Relaxed structures from a DFT study of Ir on Si's site in SiGe (F-43m)

They can include metastable forms and reference structures, such as a clean host or a free molecule. Learned potentials proposed many of the starting structures, and made any amorphous part.

A periodic cell (Ge108IrSi107, charge -1), relaxed in HSE06:
216
Lattice="-0.0001 0 -16.6403 16.6402 0 0.0001 0 -16.6402 0" pbc="T T T"
Ge 5.562 -16.637 -16.616
Ge 2.78 -13.884 -16.634
Ge 8.329 -13.857 -16.637
Ge 5.543 -11.093 -16.638
Ge 8.324 -8.325 -16.638
Ge 5.547 -5.54 -16.634
Ge 8.323 -2.774 -16.637
Ge 2.903 -2.632 -16.507
Si 1.398 -15.308 -15.286
Si 12.494 -15.258 -15.262
Si 4.159 -12.484 -15.254
Si 9.72 -12.474 -15.254
Si 15.266 -12.498 -15.265
Si 1.389 -9.703 -15.259
Si 6.936 -9.71 -15.252
Si 12.499 -9.702 -15.261
Si 9.716 -6.94 -15.254
Si 15.277 -6.895 -15.276
Si 12.486 -4.157 -15.262
Si 1.438 -4.113 -15.261
Si 9.712 -1.385 -15.253
Si 15.294 -1.4 -15.292
Si 6.949 -15.244 -15.248
Si 4.165 -6.93 -15.249
Si 6.947 -4.164 -15.241
Si 4.292 -1.374 -15.121
Ge 2.797 -16.636 -13.851
Ge 8.331 -16.638 -13.861
Ge 0.02 -13.895 -13.891
Ge 5.551 -13.864 -13.863
Ge 11.107 -13.868 -13.872
Ge 2.775 -11.093 -13.87
Ge 8.326 -11.094 -13.865
Ge 13.881 -11.101 -13.88
Ge 0.006 -8.303 -13.882
Ge 5.549 -8.322 -13.864
Ge 11.105 -8.326 -13.87
Ge 8.333 -5.555 -13.865
Ge 2.779 -5.54 -13.865
Ge 13.875 -5.54 -13.873
Ge 0.014 -2.777 -13.87
Ge 11.1 -2.774 -13.871
Ge 13.896 -0.008 -13.894
Ge 5.631 -2.787 -13.783
Si 15.264 -15.258 -12.492
Si 4.166 -15.244 -12.464
Si 9.718 -15.25 -12.482
Si 1.39 -12.491 -12.493
Si 6.937 -12.48 -12.476
Si 12.489 -12.477 -12.487
Si 4.162 -9.71 -12.478
Si 9.712 -9.706 -12.48
Si 15.262 -9.702 -12.498
Si 1.396 -6.933 -12.48
Si 6.937 -6.934 -12.477
Si 12.489 -6.934 -12.488
Si 4.172 -4.165 -12.466
Si 9.715 -4.16 -12.479
Si 15.263 -4.157 -12.484
Si 1.395 -1.386 -12.481
Si 12.497 -1.387 -12.496
Si 6.982 -1.381 -12.431
Ge 5.553 -16.638 -11.083
Ge 2.777 -13.857 -11.085
Ge 8.323 -13.87 -11.091
Ge 13.874 -13.868 -11.105
Ge 0.005 -11.094 -11.109
Ge 5.548 -11.094 -11.088
Ge 11.097 -11.096 -11.096
Ge 2.775 -8.325 -11.089
Ge 8.323 -8.322 -11.091
Ge 13.872 -8.326 -11.103
Ge 5.549 -5.555 -11.081
Ge 11.1 -5.551 -11.098
Ge 0.003 -5.549 -11.096
Ge 2.777 -2.774 -11.09
Ge 8.344 -2.779 -11.07
Ge 13.872 -2.774 -11.099
Ge 0.006 0 -11.096
Ge 11.103 -0.002 -11.102
Si 1.387 -15.25 -9.706
Si 6.932 -15.249 -9.696
Si 12.483 -15.25 -9.716
Si 4.159 -12.474 -9.693
Si 9.708 -12.48 -9.706
Si 15.256 -12.474 -9.719
Si 1.387 -9.715 -9.706
Si 6.933 -9.706 -9.701
Si 12.482 -9.706 -9.711
Si 4.16 -6.94 -9.697
Si 9.707 -6.932 -9.706
Si 15.255 -6.94 -9.715
Si 1.387 -4.162 -9.706
Si 6.935 -4.16 -9.698
Si 12.48 -4.16 -9.714
Si 4.16 -1.385 -9.702
Si 9.707 -1.381 -9.706
Si 15.255 -1.385 -9.711
Ge 13.862 -16.638 -8.33
Ge 5.541 -13.868 -8.307
Ge 11.092 -13.87 -8.321
Ge 16.638 -13.857 -8.328
Ge 2.77 -11.094 -8.303
Ge 8.318 -11.096 -8.316
Ge 13.867 -11.094 -8.324
Ge 0 -8.325 -8.323
Ge 5.543 -8.326 -8.309
Ge 11.092 -8.322 -8.321
Ge 8.315 -5.551 -8.314
Ge 13.866 -5.555 -8.331
Ge 2.771 -5.549 -8.316
Ge 5.543 -2.774 -8.313
Ge 11.071 -2.779 -8.342
Ge 16.638 -2.774 -8.322
Ge 2.769 0 -8.316
Ge 8.312 -0.002 -8.31
Si 12.433 -1.381 -6.981
Si 4.151 -15.257 -6.92
Si 9.697 -15.25 -6.93
Si 15.249 -15.243 -6.948
Si 1.385 -12.49 -6.919
Si 6.926 -12.477 -6.925
Si 12.478 -12.48 -6.936
Si 4.153 -9.702 -6.915
Si 9.703 -9.706 -6.932
Si 15.253 -9.709 -6.934
Si 1.379 -6.933 -6.932
Si 6.926 -6.934 -6.924
Si 12.478 -6.934 -6.935
Si 4.152 -4.157 -6.928
Si 9.7 -4.16 -6.933
Si 15.243 -4.164 -6.946
Si 1.379 -1.385 -6.932
Si 6.918 -1.387 -6.916
Ge 11.084 -16.638 -5.551
Ge 16.618 -16.636 -5.561
Ge 13.784 -2.787 -5.629
Ge 2.755 -13.894 -5.522
Ge 8.308 -13.868 -5.54
Ge 13.864 -13.864 -5.549
Ge -0.001 -11.093 -5.542
Ge 5.534 -11.101 -5.532
Ge 11.089 -11.094 -5.547
Ge 2.769 -8.303 -5.53
Ge 8.31 -8.326 -5.542
Ge 13.866 -8.321 -5.548
Ge 11.082 -5.554 -5.547
Ge 5.54 -5.54 -5.539
Ge 16.636 -5.54 -5.546
Ge 2.761 -2.777 -5.541
Ge 8.315 -2.774 -5.541
Ge 5.519 -0.008 -5.517
Si 15.122 -1.372 -4.292
Si 12.466 -15.244 -4.164
Si 9.695 -12.474 -4.158
Si 15.256 -12.484 -4.158
Si 1.386 -9.703 -4.153
Si 6.916 -9.702 -4.151
Si 12.479 -9.709 -4.16
Si 9.699 -6.94 -4.158
Si 15.25 -6.929 -4.163
Si 12.468 -4.164 -4.17
Si 9.703 -1.385 -4.158
Si 1.378 -15.307 -4.127
Si 6.922 -15.257 -4.15
Si 4.149 -12.498 -4.148
Si 4.138 -6.895 -4.136
Si 6.929 -4.157 -4.15
Si 1.337 -4.113 -4.15
Si 4.12 -1.399 -4.119
Ge 16.51 -2.63 -2.906
Ge 13.853 -16.636 -2.795
Ge 5.522 -13.895 -2.753
Ge 11.086 -13.857 -2.775
Ge 16.635 -13.884 -2.778
Ge 2.768 -11.099 -2.767
Ge 8.304 -11.094 -2.768
Ge 13.872 -11.093 -2.774
Ge 0.003 -8.307 -2.77
Ge 5.532 -8.303 -2.768
Ge 11.091 -8.324 -2.773
Ge 2.753 -5.481 -2.751
Ge 8.317 -5.549 -2.77
Ge 13.868 -5.539 -2.777
Ge 5.542 -2.777 -2.759
Ge 11.092 -2.774 -2.775
Ge 8.318 0 -2.767
Ge 2.661 -0.112 -2.662
Si 4.127 -15.308 -1.376
Si 15.289 -15.309 -1.395
Si 9.708 -15.25 -1.386
Si 1.388 -12.5 -1.386
Si 6.92 -12.491 -1.383
Si 12.495 -12.491 -1.389
Si 4.154 -9.703 -1.384
Si 9.708 -9.715 -1.386
Si 15.261 -9.703 -1.388
Si 1.387 -6.907 -1.386
Si 6.933 -6.932 -1.377
Si 12.482 -6.932 -1.394
Si 9.708 -4.162 -1.386
Si 15.266 -4.111 -1.437
Ir 1.387 -1.647 -1.386
Si 6.933 -1.385 -1.378
Si 12.482 -1.385 -1.394
Si 4.15 -4.112 -1.334
Ge 0.113 -0.114 -0.11
Ge 13.893 -13.895 -0.019
Ge 0.007 -11.099 -0.005
Ge 11.111 -11.094 -0.004
Ge 2.771 -8.307 -0.002
Ge 13.883 -8.303 -0.004
Ge 0.022 -5.48 -0.02
Ge 11.098 -5.549 -0.002
Ge 13.873 -2.777 -0.012
Ge 11.098 0 -0.004

A periodic cell (Ge108IrSi107, net moment 1 μB), relaxed in HSE06:
216
Lattice="-0.0001 0 -16.6403 16.6402 0 0.0001 0 -16.6402 0" pbc="T T T"
Ge 8.329 -8.329 -16.637
Ge 5.569 -5.569 -16.63
Ge 0.01 -5.539 -16.638
Ge 2.832 -2.829 -16.579
Ge 5.54 -0.01 -16.637
Si 1.396 -15.279 -15.283
Si 6.929 -15.258 -15.256
Si 12.483 -15.255 -15.26
Si 4.16 -12.481 -15.254
Si 9.707 -12.483 -15.256
Si 15.255 -12.483 -15.26
Si 1.387 -9.707 -15.254
Si 6.937 -9.712 -15.253
Si 12.483 -9.707 -15.256
Si 9.712 -6.937 -15.253
Si 15.258 -6.928 -15.256
Si 12.48 -4.16 -15.254
Si 9.707 -1.387 -15.254
Si 15.278 -1.396 -15.283
Si 4.166 -6.942 -15.248
Si 1.4 -4.187 -15.226
Si 6.942 -4.166 -15.247
Si 4.188 -1.399 -15.225
Ge 0.001 -13.883 -13.885
Ge 5.545 -13.87 -13.868
Ge 11.095 -13.87 -13.87
Ge 2.773 -11.095 -13.868
Ge 8.322 -11.098 -13.866
Ge 13.87 -11.095 -13.87
Ge 0.002 -8.319 -13.868
Ge 5.551 -8.328 -13.863
Ge 11.098 -8.322 -13.866
Ge 8.328 -5.551 -13.863
Ge 13.87 -5.545 -13.868
Ge 0.009 -2.776 -13.873
Ge 11.095 -2.773 -13.868
Ge 2.776 -0.009 -13.873
Ge 8.319 -0.002 -13.868
Ge 13.883 -0.001 -13.885
Ge 2.783 -5.57 -13.843
Ge 5.571 -2.783 -13.842
Si 4.158 -15.257 -12.484
Si 9.706 -15.255 -12.484
Si 15.257 -15.257 -12.487
Si 1.388 -12.49 -12.491
Si 6.933 -12.484 -12.481
Si 12.48 -12.48 -12.485
Si 4.161 -9.712 -12.477
Si 9.708 -9.708 -12.481
Si 15.255 -9.706 -12.484
Si 1.388 -6.947 -12.466
Si 6.936 -6.936 -12.478
Si 12.484 -6.933 -12.481
Si 4.166 -4.166 -12.472
Si 9.712 -4.161 -12.477
Si 15.257 -4.158 -12.484
Si 1.389 -1.389 -12.482
Si 6.948 -1.388 -12.466
Si 12.489 -1.388 -12.491
Ge 2.773 -13.869 -11.097
Ge 8.32 -13.87 -11.094
Ge 13.867 -13.867 -11.101
Ge 0.001 -11.096 -11.101
Ge 5.548 -11.098 -11.091
Ge 11.094 -11.094 -11.094
Ge 2.776 -8.329 -11.085
Ge 8.322 -8.322 -11.092
Ge 13.87 -8.32 -11.094
Ge 5.551 -5.551 -11.085
Ge 0.002 -5.546 -11.095
Ge 11.098 -5.548 -11.091
Ge 2.775 -2.775 -11.093
Ge 8.329 -2.777 -11.084
Ge 13.869 -2.773 -11.097
Ge 0.001 -0.002 -11.097
Ge 5.546 -0.002 -11.095
Ge 11.096 -0.001 -11.101
Si 1.385 -15.253 -9.71
Si 6.93 -15.255 -9.707
Si 12.478 -15.252 -9.714
Si 4.157 -12.483 -9.706
Si 9.705 -12.48 -9.708
Si 15.252 -12.478 -9.714
Si 1.385 -9.71 -9.704
Si 6.933 -9.708 -9.706
Si 12.48 -9.705 -9.708
Si 4.161 -6.937 -9.701
Si 9.708 -6.933 -9.706
Si 15.255 -6.93 -9.707
Si 1.387 -4.16 -9.707
Si 6.937 -4.161 -9.701
Si 12.483 -4.158 -9.707
Si 4.16 -1.387 -9.707
Si 9.71 -1.385 -9.704
Si 15.253 -1.385 -9.709
Ge 13.862 -16.638 -8.328
Ge 5.544 -13.869 -8.318
Ge 11.091 -13.867 -8.323
Ge 16.638 -13.862 -8.328
Ge 2.773 -11.093 -8.321
Ge 8.319 -11.094 -8.319
Ge 13.867 -11.091 -8.323
Ge 0.001 -8.313 -8.317
Ge 5.548 -8.322 -8.315
Ge 11.094 -8.319 -8.319
Ge 2.773 -5.546 -8.319
Ge 8.322 -5.548 -8.315
Ge 13.869 -5.544 -8.319
Ge 0 -2.771 -8.322
Ge 5.546 -2.773 -8.319
Ge 11.092 -2.773 -8.321
Ge 2.771 0 -8.322
Ge 8.313 -0.001 -8.317
Si 4.154 -15.255 -6.931
Si 9.7 -15.252 -6.936
Si 15.245 -15.245 -6.946
Si 1.38 -12.474 -6.94
Si 6.929 -12.48 -6.933
Si 12.477 -12.477 -6.937
Si 4.157 -9.707 -6.93
Si 9.705 -9.705 -6.934
Si 15.252 -9.7 -6.936
Si 1.387 -6.923 -6.924
Si 6.933 -6.933 -6.929
Si 12.48 -6.929 -6.933
Si 4.16 -4.16 -6.933
Si 9.707 -4.158 -6.93
Si 15.254 -4.154 -6.931
Si 1.383 -1.384 -6.934
Si 6.923 -1.388 -6.924
Si 12.473 -1.38 -6.94
Ge 11.086 -16.638 -5.551
Ge 16.629 -16.629 -5.563
Ge 2.769 -13.857 -5.557
Ge 13.863 -13.863 -5.551
Ge 16.638 -11.086 -5.551
Ge 2.773 -2.773 -5.55
Ge 13.856 -2.77 -5.558
Ge 8.313 -13.867 -5.546
Ge 5.544 -11.095 -5.544
Ge 11.091 -11.091 -5.547
Ge 2.773 -8.316 -5.544
Ge 8.32 -8.32 -5.544
Ge 13.867 -8.313 -5.546
Ge 0.001 -5.528 -5.531
Ge 5.545 -5.545 -5.544
Ge 11.095 -5.544 -5.544
Ge 8.316 -2.773 -5.544
Ge 5.528 -0.001 -5.531
Si 6.927 -15.257 -4.157
Si 1.362 -15.234 -4.18
Si 12.467 -15.245 -4.168
Si 4.154 -12.483 -4.159
Si 9.7 -12.478 -4.162
Si 15.245 -12.468 -4.168
Si 1.385 -9.704 -4.16
Si 6.93 -9.706 -4.159
Si 12.478 -9.7 -4.162
Si 4.157 -6.928 -4.156
Si 9.706 -6.93 -4.159
Si 15.257 -6.927 -4.157
Si 6.929 -4.158 -4.156
Si 12.482 -4.154 -4.159
Si 9.704 -1.385 -4.16
Si 15.233 -1.362 -4.181
Si 1.395 -4.13 -4.136
Si 4.131 -1.395 -4.136
Ge 13.851 -16.629 -2.785
Ge 5.528 -13.883 -2.772
Ge 11.086 -13.862 -2.776
Ge 16.629 -13.852 -2.784
Ge 2.771 -11.092 -2.773
Ge 8.313 -11.096 -2.772
Ge 13.863 -11.086 -2.776
Ge 0.002 -8.317 -2.772
Ge 5.546 -8.318 -2.771
Ge 11.096 -8.313 -2.772
Ge 2.776 -5.539 -2.764
Ge 8.319 -5.546 -2.771
Ge 13.883 -5.528 -2.772
Ge 5.54 -2.776 -2.764
Ge 11.092 -2.771 -2.773
Ge 0.007 -2.681 -2.767
Ge 2.681 -0.009 -2.766
Ge 8.317 -0.002 -2.772
Si 4.13 -15.279 -1.378
Si 9.704 -15.253 -1.388
Si 15.236 -15.236 -1.411
Si 1.384 -12.48 -1.39
Si 6.923 -12.49 -1.386
Si 12.474 -12.474 -1.393
Si 4.16 -9.707 -1.386
Si 9.71 -9.71 -1.388
Si 15.253 -9.704 -1.388
Si 1.389 -6.931 -1.385
Si 6.947 -6.947 -1.385
Si 12.49 -6.923 -1.386
Si 4.186 -4.185 -1.373
Si 9.707 -4.16 -1.386
Si 15.279 -4.13 -1.379
Si 6.931 -1.389 -1.384
Si 12.48 -1.384 -1.39
Ir 1.449 -1.451 -1.326
Ge 0.01 -0.011 -0.091
Ge 2.773 -13.864 -0.001
Ge 8.317 -13.87 0
Ge 13.858 -13.858 -0.004
Ge 0 -11.092 -0.003
Ge 5.546 -11.095 0
Ge 11.093 -11.093 0
Ge 2.775 -8.32 0.001
Ge 13.87 -8.316 0
Ge 11.095 -5.546 0
Ge 8.32 -2.775 0.002
Ge 13.864 -2.773 -0.001
Ge 11.092 0 -0.002

A periodic cell (Ge108IrSi107, charge +1), relaxed in HSE06:
216
Lattice="-0.0001 0 -16.6403 16.6402 0 0.0001 0 -16.6402 0" pbc="T T T"
Ge 5.558 -16.638 -16.639
Ge 2.775 -13.855 -16.639
Ge 13.868 -13.869 -16.634
Ge 16.638 -5.558 -16.638
Ge 5.545 -5.545 -16.634
Ge 13.855 -2.775 -16.639
Si 1.409 -15.252 -15.252
Si 12.478 -15.255 -15.255
Si 9.707 -12.479 -15.254
Si 15.255 -12.479 -15.255
Si 1.386 -9.707 -15.253
Si 6.934 -9.706 -15.254
Si 12.479 -9.707 -15.254
Si 4.158 -6.935 -15.256
Si 9.706 -6.934 -15.254
Si 1.364 -4.161 -15.252
Si 6.935 -4.158 -15.255
Si 4.161 -1.364 -15.252
Si 9.707 -1.387 -15.253
Si 15.252 -1.409 -15.252
Si 6.939 -15.249 -15.249
Si 4.164 -12.475 -15.249
Si 15.249 -6.939 -15.249
Si 12.475 -4.164 -15.249
Ge 2.775 -16.638 -13.855
Ge 13.868 -16.634 -13.869
Ge 5.548 -13.866 -13.866
Ge 11.093 -13.866 -13.866
Ge 16.634 -13.869 -13.869
Ge 2.773 -11.092 -13.866
Ge 8.32 -11.093 -13.867
Ge 13.866 -11.094 -13.866
Ge 0 -8.322 -13.866
Ge 5.547 -8.32 -13.866
Ge 11.093 -8.321 -13.867
Ge 2.779 -5.545 -13.869
Ge 8.32 -5.547 -13.866
Ge 13.866 -5.548 -13.866
Ge 5.545 -2.78 -13.869
Ge 11.092 -2.773 -13.866
Ge 16.638 -2.775 -13.855
Ge 8.322 0 -13.866
Si 9.707 -15.253 -12.48
Si 15.255 -15.255 -12.479
Si 4.164 -15.249 -12.475
Si 1.391 -12.482 -12.483
Si 6.934 -12.479 -12.479
Si 12.48 -12.48 -12.48
Si 4.16 -9.706 -12.48
Si 9.707 -9.707 -12.48
Si 15.253 -9.707 -12.48
Si 1.382 -6.931 -12.483
Si 6.933 -6.933 -12.48
Si 12.479 -6.934 -12.479
Si 4.158 -4.158 -12.479
Si 9.706 -4.16 -12.48
Si 15.249 -4.164 -12.475
Si 1.386 -1.387 -12.475
Si 6.931 -1.382 -12.483
Si 12.482 -1.391 -12.483
Ge 2.773 -13.866 -11.092
Ge 8.32 -13.866 -11.093
Ge 13.866 -13.866 -11.094
Ge -0.001 -11.095 -11.095
Ge 5.547 -11.093 -11.093
Ge 11.093 -11.093 -11.093
Ge 2.774 -8.318 -11.095
Ge 8.32 -8.32 -11.093
Ge 13.866 -8.321 -11.093
Ge 0 -5.547 -11.092
Ge 5.547 -5.547 -11.094
Ge 11.093 -5.547 -11.093
Ge 2.773 -2.773 -11.091
Ge 8.318 -2.774 -11.095
Ge 13.866 -2.773 -11.092
Ge 0 0 -11.091
Ge 5.547 0 -11.092
Ge 11.095 0.001 -11.095
Si 1.386 -15.252 -9.707
Si 6.934 -15.253 -9.706
Si 12.479 -15.253 -9.708
Si 4.16 -12.479 -9.706
Si 9.707 -12.48 -9.707
Si 15.253 -12.479 -9.707
Si 1.386 -9.707 -9.707
Si 6.934 -9.707 -9.707
Si 12.48 -9.707 -9.707
Si 4.16 -6.934 -9.708
Si 9.707 -6.934 -9.707
Si 15.253 -6.934 -9.706
Si 1.386 -4.161 -9.707
Si 6.934 -4.16 -9.708
Si 12.479 -4.16 -9.706
Si 4.161 -1.387 -9.707
Si 9.707 -1.387 -9.707
Si 15.252 -1.387 -9.707
Ge 0 -13.866 -8.322
Ge 5.547 -13.866 -8.32
Ge 11.093 -13.866 -8.321
Ge 2.774 -11.095 -8.319
Ge 8.32 -11.093 -8.32
Ge 13.866 -11.093 -8.321
Ge -0.001 -8.318 -8.319
Ge 5.547 -8.321 -8.321
Ge 11.093 -8.32 -8.32
Ge 2.773 -5.547 -8.322
Ge 8.321 -5.547 -8.321
Ge 13.866 -5.547 -8.32
Ge 0 -2.773 -8.323
Ge 5.547 -2.773 -8.322
Ge 11.095 -2.774 -8.318
Ge 2.773 0 -8.323
Ge 8.318 0.001 -8.318
Ge 13.866 0 -8.322
Si 4.158 -15.255 -6.935
Si 9.706 -15.253 -6.934
Si 15.249 -15.249 -6.939
Si 1.382 -12.482 -6.931
Si 6.933 -12.48 -6.934
Si 12.479 -12.479 -6.934
Si 4.16 -9.707 -6.934
Si 9.707 -9.707 -6.934
Si 15.253 -9.706 -6.934
Si 1.391 -6.931 -6.931
Si 6.934 -6.934 -6.935
Si 12.48 -6.933 -6.934
Si 4.164 -4.164 -6.939
Si 9.707 -4.16 -6.934
Si 15.255 -4.158 -6.935
Si 1.386 -1.387 -6.939
Si 6.931 -1.391 -6.931
Si 12.482 -1.382 -6.931
Ge 16.638 -16.638 -5.558
Ge 2.775 -2.775 -5.559
Ge 5.545 -16.634 -5.545
Ge 2.779 -13.869 -5.545
Ge 8.32 -13.866 -5.548
Ge 13.866 -13.866 -5.548
Ge 0 -11.092 -5.548
Ge 5.547 -11.094 -5.548
Ge 11.093 -11.093 -5.547
Ge 2.773 -8.322 -5.548
Ge 8.321 -8.321 -5.547
Ge 13.866 -8.32 -5.548
Ge 5.548 -5.548 -5.548
Ge 11.093 -5.547 -5.548
Ge 16.634 -5.545 -5.545
Ge 8.322 -2.773 -5.548
Ge 13.869 -2.779 -5.545
Ge 11.092 0 -5.548
Si 1.364 -15.252 -4.162
Si 6.935 -15.255 -4.158
Si 12.475 -15.249 -4.165
Si 4.158 -12.479 -4.158
Si 9.706 -12.479 -4.16
Si 15.249 -12.475 -4.165
Si 1.386 -9.707 -4.161
Si 6.934 -9.707 -4.16
Si 12.479 -9.706 -4.16
Si 4.164 -6.939 -4.165
Si 9.707 -6.934 -4.16
Si 15.255 -6.935 -4.158
Si 1.409 -4.161 -4.162
Si 6.939 -4.164 -4.165
Si 12.478 -4.158 -4.158
Si 4.161 -1.409 -4.162
Si 9.707 -1.387 -4.161
Si 15.252 -1.364 -4.162
Ge 13.855 -16.638 -2.775
Ge 5.545 -13.869 -2.78
Ge 11.092 -13.866 -2.774
Ge 16.638 -13.855 -2.775
Ge 2.773 -11.091 -2.774
Ge 8.318 -11.095 -2.774
Ge 13.866 -11.092 -2.774
Ge 0 -8.323 -2.774
Ge 5.547 -8.322 -2.774
Ge 11.095 -8.318 -2.774
Ge 2.775 -5.558 -2.775
Ge 8.322 -5.547 -2.774
Ge 13.869 -5.545 -2.78
Ge 0.004 -2.769 -2.77
Ge 5.558 -2.775 -2.775
Ge 11.091 -2.773 -2.773
Ge 2.769 -0.004 -2.77
Ge 8.323 0 -2.773
Si 4.161 -15.252 -1.364
Si 9.707 -15.252 -1.387
Si 15.252 -15.252 -1.409
Si 1.387 -12.475 -1.387
Si 6.931 -12.482 -1.382
Si 12.482 -12.482 -1.391
Si 4.161 -9.707 -1.387
Si 9.707 -9.707 -1.387
Si 15.252 -9.707 -1.387
Si 1.387 -6.939 -1.387
Si 6.931 -6.931 -1.391
Si 12.482 -6.931 -1.382
Si 4.161 -4.161 -1.409
Si 9.707 -4.161 -1.387
Si 15.252 -4.161 -1.364
Ir 1.386 -1.387 -1.387
Si 6.938 -1.387 -1.387
Si 12.475 -1.387 -1.387
Ge 8.322 -13.866 0
Ge 0 -11.091 0
Ge 5.547 -11.092 0
Ge 11.095 -11.095 0.001
Ge 2.773 -8.323 0
Ge 8.318 -8.318 0.001
Ge 13.866 -8.322 0
Ge 11.092 -5.547 0
Ge 2.769 -2.769 -0.004
Ge 8.323 -2.773 0
Ge 0.004 -0.004 -0.004
Ge 11.091 0 0
